At the BEEF-vdW, on RPBE's structures level, a (210)-oriented MgPrRh surface (space group Pnma) shows a BEEF-vdW hydrogen adsorption energy E_ads of -0.32 eV, a ΔE_CO* (BEEF-vdW) of -1.38 eV and a difference in adsorption energies (H minus CO) at the BEEF-vdW level of 1.06 eV.
According to BEEF-vdW, on RPBE's structures, a (112)-oriented Ho3Pd7Si4 surface (space group C2/m) has a BEEF-vdW hydrogen adsorption energy E_ads of -0.24 eV, a BEEF-vdW oxygen adsorption energy E_ads of -1.32 eV and an E_ads(H) − E_ads(O) (BEEF-vdW) of 1.08 eV.
According to BEEF-vdW, on RPBE's structures, a (010)-oriented Mg2NiSc surface (space group Cmcm) (slab: large) has a BEEF-vdW hydrogen adsorption energy E_ads of -0.68 eV, a BEEF-vdW sulfur adsorption energy E_ads of -3.27 eV and an E_ads(H) − E_ads(S) (BEEF-vdW) of 2.59 eV.
At the BEEF-vdW, on RPBE's structures level, a (121)-oriented Fe4Pt surface (space group I4/m) (slab: large) shows a BEEF-vdW hydrogen adsorption energy E_ads of -0.42 eV, a BEEF-vdW nitrogen adsorption energy E_ads of -0.41 eV and an E_ads(H) − E_ads(N) (BEEF-vdW) of -0.01 eV.
According to BEEF-vdW, on RPBE's structures, the (001) surface of Zr6GaC4 (space group Cmcm) has a BEEF-vdW hydrogen adsorption energy E_ads of -1.24 eV.
According to BEEF-vdW, on RPBE's structures, the (010) surface of CrB-type NbB (space group Cmcm) has a BEEF-vdW hydrogen adsorption energy E_ads of -0.82 eV, a ΔE_CO* (BEEF-vdW) of -3.15 eV and a difference in adsorption energies (H minus CO) at the BEEF-vdW level of 2.33 eV.
At the BEEF-vdW, on RPBE's structures level, the (001) surface of Nb5Si3 (space group I4/mcm) shows a BEEF-vdW hydrogen adsorption energy E_ads of -0.76 eV, a ΔE_OH* (BEEF-vdW) of -1.64 eV and a difference in adsorption energies (H minus OH) at the BEEF-vdW level of 0.89 eV.
According to BEEF-vdW, on RPBE's structures, a (100)-oriented DyLiO8Pd6 surface (space group Pm-3) has a BEEF-vdW hydrogen adsorption energy E_ads of -0.75 eV, a BEEF-vdW sulfur adsorption energy E_ads of -0.40 eV and an E_ads(H) − E_ads(S) (BEEF-vdW) of -0.35 eV.
According to BEEF-vdW, on RPBE's structures, a (110)-oriented NiPdSi2 surface (space group Pmc21) (slab: large) has a BEEF-vdW hydrogen adsorption energy E_ads of -0.52 eV, a BEEF-vdW sulfur adsorption energy E_ads of -1.395 eV and an E_ads(H) − E_ads(S) (BEEF-vdW) of 0.88 eV.
According to BEEF-vdW, on RPBE's structures, a (151)-oriented AlCuPd3 surface (space group Cmcm) (slab: large) has a BEEF-vdW hydrogen adsorption energy E_ads of -0.23 eV, a BEEF-vdW sulfur adsorption energy E_ads of -1.28 eV and an E_ads(H) − E_ads(S) (BEEF-vdW) of 1.04 eV.
According to BEEF-vdW, on RPBE's structures, a (100)-oriented BHfN3Zr3 surface (space group Pm-3m) has a BEEF-vdW hydrogen adsorption energy E_ads of -0.28 eV, a ΔE_OH* (BEEF-vdW) of -1.51 eV and a difference in adsorption energies (H minus OH) at the BEEF-vdW level of 1.24 eV.
At the BEEF-vdW, on RPBE's structures level, a (001)-oriented B2W3 surface (space group Fddd) (slab: large) shows a BEEF-vdW hydrogen adsorption energy E_ads of -0.43 eV, a ΔE_OH* (BEEF-vdW) of -0.447 eV and a difference in adsorption energies (H minus OH) at the BEEF-vdW level of 0.02 eV.
At the BEEF-vdW, on RPBE's structures level, the (01-18) surface of Ti3WC4 (space group R-3m) shows a BEEF-vdW hydrogen adsorption energy E_ads of -0.19 eV, a ΔE_OH* (BEEF-vdW) of -0.13 eV and a difference in adsorption energies (H minus OH) at the BEEF-vdW level of -0.06 eV.
According to BEEF-vdW, on RPBE's structures, a (010)-oriented In3Ni2Sr3 surface (space group Cmcm) (slab: large) has a BEEF-vdW hydrogen adsorption energy E_ads of -0.36 eV.
According to BEEF-vdW, on RPBE's structures, a (11-20)-oriented Ga4LiNi3 surface (space group R-3m) has a BEEF-vdW hydrogen adsorption energy E_ads of 0.03 eV, a ΔE_CO* (BEEF-vdW) of -0.97 eV and a difference in adsorption energies (H minus CO) at the BEEF-vdW level of 1.00 eV.
According to BEEF-vdW, on RPBE's structures, a (10-10)-oriented S4Ta3 surface (space group P63/m) has a BEEF-vdW hydrogen adsorption energy E_ads of -1.06 eV, a ΔE_CO* (BEEF-vdW) of -2.26 eV and a difference in adsorption energies (H minus CO) at the BEEF-vdW level of 1.20 eV.
At the BEEF-vdW, on RPBE's structures level, the (001) surface of triclinic CuWO4 (space group P-1) (remark: relaxed again to a c axis 14% longer than its try's) shows a BEEF-vdW hydrogen adsorption energy E_ads of -1.31 eV, a BEEF-vdW chlorine adsorption energy E_ads of 0.86 eV and an E_ads(H) − E_ads(Cl) (BEEF-vdW) of -2.17 eV.
At the BEEF-vdW, on RPBE's structures level, a (221)-oriented Al2NNb3 surface (space group P4132) shows a BEEF-vdW hydrogen adsorption energy E_ads of -1.29 eV.
According to BEEF-vdW, on RPBE's structures, the (211) surface of Ti3Ge2 (space group P4/mbm) has a BEEF-vdW hydrogen adsorption energy E_ads of -1.14 eV.
According to BEEF-vdW, on RPBE's structures, a (11-1)-oriented GaPt2Sr2 surface (space group C2/c) has a BEEF-vdW hydrogen adsorption energy E_ads of -0.38 eV, a ΔE_CO* (BEEF-vdW) of -1.44 eV and a difference in adsorption energies (H minus CO) at the BEEF-vdW level of 1.06 eV.
At the BEEF-vdW, on RPBE's structures level, a (101)-oriented SiW2 surface (space group Fddd) shows a BEEF-vdW hydrogen adsorption energy E_ads of -0.67 eV.
According to BEEF-vdW, on RPBE's structures, a (001)-oriented AsCu2 surface (space group P4/nmm) (slab: large) has a BEEF-vdW hydrogen adsorption energy E_ads of 0.38 eV, a BEEF-vdW oxygen adsorption energy E_ads of 0.99 eV and an E_ads(H) − E_ads(O) (BEEF-vdW) of -0.61 eV.
At the BEEF-vdW, on RPBE's structures level, the (011) surface of TiAsTe (space group Immm) shows a BEEF-vdW hydrogen adsorption energy E_ads of 0.75 eV, a BEEF-vdW sulfur adsorption energy E_ads of -0.11 eV and an E_ads(H) − E_ads(S) (BEEF-vdW) of 0.87 eV.
At the BEEF-vdW, on RPBE's structures level, a (10-12)-oriented Al2Fe3Si surface (space group P-3m1) shows a BEEF-vdW hydrogen adsorption energy E_ads of -0.58 eV, a BEEF-vdW nitrogen adsorption energy E_ads of -1.27 eV and an E_ads(H) − E_ads(N) (BEEF-vdW) of 0.68 eV.
According to BEEF-vdW, on RPBE's structures, a (100)-oriented Au6CdIn surface (space group Amm2) (slab: large) has a BEEF-vdW hydrogen adsorption energy E_ads of 0.40 eV, a BEEF-vdW oxygen adsorption energy E_ads of 1.64 eV and an E_ads(H) − E_ads(O) (BEEF-vdW) of -1.24 eV.
According to BEEF-vdW, on RPBE's structures, a (11-20)-oriented Hf6NiSb2 surface (space group P-62m) has a BEEF-vdW hydrogen adsorption energy E_ads of -1.14 eV, a BEEF-vdW chlorine adsorption energy E_ads of -2.88 eV and an E_ads(H) − E_ads(Cl) (BEEF-vdW) of 1.74 eV.
According to BEEF-vdW, on RPBE's structures, a (110)-oriented RuTcZr2 surface (space group Fm-3m) has a BEEF-vdW hydrogen adsorption energy E_ads of -0.94 eV.
At the BEEF-vdW, on RPBE's structures level, a (100)-oriented AlFe4Si3 surface (space group P4/mmm) shows a BEEF-vdW hydrogen adsorption energy E_ads of -0.54 eV, a BEEF-vdW sulfur adsorption energy E_ads of -2.16 eV and an E_ads(H) − E_ads(S) (BEEF-vdW) of 1.62 eV.
At the BEEF-vdW, on RPBE's structures level, the (001) surface of Hf3Ni5 (space group Cmcm) shows a BEEF-vdW hydrogen adsorption energy E_ads of -0.41 eV, a ΔE_OH* (BEEF-vdW) of -1.83 eV and a difference in adsorption energies (H minus OH) at the BEEF-vdW level of 1.42 eV.
According to BEEF-vdW, on RPBE's structures, a (0001)-oriented Ru surface has a BEEF-vdW hydrogen adsorption energy E_ads of -0.43 eV, a BEEF-vdW sulfur adsorption energy E_ads of -2.45 eV and an E_ads(H) − E_ads(S) (BEEF-vdW) of 2.02 eV.
At the BEEF-vdW, on RPBE's structures level, a (10-10)-oriented MAX-phase CGaTa2 surface (slab: large) shows a BEEF-vdW hydrogen adsorption energy E_ads of -0.10 eV.
According to BEEF-vdW, on RPBE's structures, a (131)-oriented Al2GeMn3 surface (space group Cmmm) has a BEEF-vdW hydrogen adsorption energy E_ads of -0.32 eV, a BEEF-vdW nitrogen adsorption energy E_ads of -0.42 eV and an E_ads(H) − E_ads(N) (BEEF-vdW) of 0.10 eV.